Calculated properties

| Crystal | Space group | System | Theory | Remark | Result |
|---|---|---|---|---|---|
| SSeSn2 | - | nanosheet, +2.4% uniaxial strain along a shortest lattice vector | GGA-PBE | - | energy relative to the unstrained cell 2.695 meV/atom; uniaxial stress, positive in tension 0.806 N/m |
| monoclinic BiO3Sc | Cc | -3.6% biaxial strain in the (100) plane | PET-MAD-S 1.6 (machine-learned potential) | doubtful | energy relative to the unstrained cell 22.15 meV/atom; mean in-plane stress, positive in tension -7.556 GPa |
| tetragonal calcium tungsten oxide | I41/a | -1% biaxial strain in the (001) plane | PET-OMat-S (machine-learned potential) | - | energy relative to the unstrained cell 1.418 meV/atom; mean in-plane stress, positive in tension -1.718 GPa |
| CdZnCl4 | C2/m | -1.2% biaxial strain in the (100) plane | PET-MAD-S 1.6+D3(BJ) (machine-learned potential) | - | energy relative to the unstrained cell 1.901 meV/atom; mean in-plane stress, positive in tension -1.133 GPa |
| SnSi7C8 | R3m | +2% uniaxial strain along [11-20] | GGA-PBE | - | energy relative to the unstrained cell 5.423 meV/atom; uniaxial stress, positive in tension 7.655 GPa |
| rhombohedral Co4GaGe3 | R3 | -1% biaxial strain in the (11-20) plane | CHGNet 0.3.0 (machine-learned potential) | - | energy relative to the unstrained cell 1.188 meV/atom; mean in-plane stress, positive in tension -1.480 GPa |
| trigonal CdSe2Zn | P3m1 | +1% biaxial strain in the (0001) plane, other dimensions held | Stillinger-Weber (force field) | - | energy relative to the unstrained cell 2.410 meV/atom; mean in-plane stress, positive in tension 1.510 GPa |
| tetragonal Ba2CaO9Ti3 | P4/mmm | +1.5% biaxial strain in the (001) plane, other dimensions held | GGA-PBE | - | energy relative to the unstrained cell 6.524 meV/atom; mean in-plane stress, positive in tension 5.485 GPa |
| monoclinic InN3Sc2 | C2/m | +1.5% shear strain between [010] and [100] | MACE-MPA-0 (machine-learned potential) | - | energy relative to the unstrained cell 1.156 meV/atom; shear stress 2.066 GPa |
| PbPS3 | - | sheet, +4% biaxial strain in its plane | CHGNet 0.3.0 (machine-learned potential) | doubtful | energy relative to the unstrained cell 6.256 meV/atom; mean in-plane stress, positive in tension 0.580 N/m |
| parkerite-type Bi2Pd3Se2 | - | +2% biaxial strain in the (010) plane | MACE-MPA-0 (machine-learned potential) | - | energy relative to the unstrained cell 4.321 meV/atom; mean in-plane stress, positive in tension 1.424 GPa |
| tetragonal niobium mononitride | I41md | +2% biaxial strain in the (100) plane, other dimensions held | GGA-PBE | - | energy relative to the unstrained cell 19.96 meV/atom; mean in-plane stress, positive in tension 14.25 GPa |
| InAlO3 | R3m | -2% biaxial strain in the (11-20) plane | GGA-PBEsol | - | energy relative to the unstrained cell 8.666 meV/atom; mean in-plane stress, positive in tension -6.053 GPa |
| Mg3Pb5S7Se | R3m | +1.6% biaxial strain in the (0001) plane, other dimensions held | PET-MAD-S 1.6 (machine-learned potential) | - | energy relative to the unstrained cell 4.724 meV/atom; mean in-plane stress, positive in tension 1.960 GPa |
| monoclinic AgAuPd4Sn4 | Pm | +3% shear strain between [100] and [010] | MACE-MPA-0 (machine-learned potential) | - | energy relative to the unstrained cell 0.959 meV/atom; shear stress 0.513 GPa |
| trigonal Ga3InSb4 | P3m1 | +3% biaxial strain in the (0001) plane | GGA-PBEsol | - | energy relative to the unstrained cell 16.70 meV/atom; mean in-plane stress, positive in tension 2.852 GPa |
| HfSe4Ti | - | nanosheet, +1.5% biaxial strain in its plane | GGA-PBE | - | energy relative to the unstrained cell 3.311 meV/atom; mean in-plane stress, positive in tension 1.060 N/m |
| orthorhombic Cs2S2Zn | Ibam | +3% biaxial strain in the (001) plane | SevenNet-l3i5 (machine-learned potential) | - | energy relative to the unstrained cell 5.233 meV/atom; mean in-plane stress, positive in tension 0.788 GPa |
| 4H-carborundum | - | +1% biaxial strain in the (0001) plane | GGA-PBEsol | - | energy relative to the unstrained cell 3.730 meV/atom; mean in-plane stress, positive in tension 5.737 GPa |
| monoclinic CdCoS2Sb2 | Pm | -3% biaxial strain in the (001) plane | PET-OMat-S (machine-learned potential) | - | energy relative to the unstrained cell 15.81 meV/atom; mean in-plane stress, positive in tension -3.977 GPa |
| tetragonal AsPd3 | I-4 | -2% biaxial strain in the (001) plane | PET-MAD-S 1.6 (machine-learned potential) | - | energy relative to the unstrained cell 4.113 meV/atom; mean in-plane stress, positive in tension -2.187 GPa |
| orthorhombic CSnTeZn | I212121 | +1% biaxial strain in the (001) plane | GGA-PBE | - | energy relative to the unstrained cell 1.604 meV/atom; mean in-plane stress, positive in tension 1.154 GPa |
| AuAgZn2 | Fm-3m | +2.4% biaxial strain in the (001) plane | GGA-PBEsol | doubtful | energy relative to the unstrained cell -0.918 meV/atom |
| HfPtS4 | P2/m | +2% biaxial strain in the (100) plane | PBE+D3(BJ) | - | energy relative to the unstrained cell 6.728 meV/atom; mean in-plane stress, positive in tension 2.786 GPa |